First-principles data

We ran PBEsol on Sc4Pb5Ge3 (space group Cm) and found that its volume per atom is 22 Å³ per atom.

When CsB2TaO6 (space group Pmn21) is calculated with HSE06, the calculated largest spacing between adjacent energy levels near the Fermi level is 5.064 eV and the calculated electronic gap between occupied and empty levels is 5.064 eV.

We ran r²SCAN+SOC on a neutral Sn-on-Cu antisite (SnCu) (site 1 of 4) in PdAu2Cu4Sn5 (space group P3m1) (relative to the pure elements, supercell of 36 atoms) (remark: doubtful: it includes the strain energy of another functional's geometry) and found that its formation energy is 1.1 eV.

When the Ru5Ni3(11-20) surface (space group P-6m2) (4.0 Å thick film) is calculated with HSE06, the electron work function is 4.4 eV.